First-principles data

| Compound | Space group | Functional | Result | experimental value |
|---|---|---|---|---|
| bismuth cobaltite | Pnma | r2SCAN+U | largest local spin moment inside an integration sphere 2.90 μB; mean spin-splitting energy over the uppermost 1 eV of the occupied bands 0.038 eV; mean spin-splitting energy over the first 1 eV of the unoccupied bands 0.014 eV | BiCoO3 (tetragonal, P4mm): ordered moment 2.93 μB (for Co, 300 K) |
| MnCsBr2Cl | P4/mmm | r2SCAN+U+rVV10 | largest local spin moment inside an integration sphere 4.46 μB | - |
| TiCrLaCaO6 | Pc | r2SCAN+U | largest local spin moment inside an integration sphere 2.37 μB; mean spin-splitting energy over the uppermost 1 eV of the occupied bands 0.013 eV; mean spin-splitting energy over the first 1 eV of the unoccupied bands 0.014 eV; E(best non-AM order) − E(best AM order) -0.1 meV per magnetic atom | - |
| OsAuBr6 | C2/m | r2SCAN+rVV10 | largest local spin moment inside an integration sphere 1.13 μB | - |
| monoclinic trirutile Ta2CrO6 | - | r2SCAN+U | largest local spin moment inside an integration sphere 3.07 μB; mean spin-splitting energy over the uppermost 1 eV of the occupied bands 0.025 eV; mean spin-splitting energy over the first 1 eV of the unoccupied bands 0.052 eV; E(best non-AM order) − E(best AM order) 1.4 meV per magnetic atom | - |
| Sc4Mn3Al16 | P4/mmm | r2SCAN meta-GGA | largest local spin moment inside an integration sphere 2.66 μB | - |
| Fe2Y7Se2 | Imm2 | r2SCAN meta-GGA | largest local spin moment inside an integration sphere 2.52 μB; E(best non-AM order) − E(best AM order) -10 meV per magnetic atom | - |
| GaSc2La | P4/mmm | r2SCAN meta-GGA | largest local spin moment inside an integration sphere 0.28 μB | - |
| SnMn4Nb | F-43m | r2SCAN meta-GGA | largest local spin moment inside an integration sphere 2.76 μB; E(best non-AM order) − E(best AM order) -83 meV per magnetic atom | - |
| MnRu4Al3 | P4/mmm | r2SCAN meta-GGA | largest local spin moment inside an integration sphere 2.98 μB | - |
| Ga4Co5Mg | P4/mmm | r2SCAN meta-GGA | largest local spin moment inside an integration sphere 1.05 μB | - |
| ReNa3F8 | I4/mmm | r2SCAN meta-GGA | largest local spin moment inside an integration sphere 1.09 μB | - |
| Sn3Co2Sc3 | Cmcm | r2SCAN meta-GGA | largest local spin moment inside an integration sphere 1.14 μB | - |
| Zr2UK2S6 | C2/m | r2SCAN+rVV10 | largest local spin moment inside an integration sphere 2.23 μB | - |
| MnCu3Se2S2 | Cmm2 | r2SCAN meta-GGA | largest local spin moment inside an integration sphere 2.59 μB | - |
| Sr2FeGa3 | P63/mmc | r2SCAN meta-GGA | largest local spin moment inside an integration sphere 2.78 μB; mean spin-splitting energy over the uppermost 1 eV of the occupied bands 0.040 eV; mean spin-splitting energy over the first 1 eV of the unoccupied bands 0.061 eV; maximum current spin polarization 0.0 %; E(best non-AM order) − E(best AM order) 0.7 meV per magnetic atom | - |